[DFT (PBEsol)] Pu (space group P21/m) (remark: doubtful): shortest Pu–X distance (X any atom) = 2.372 Å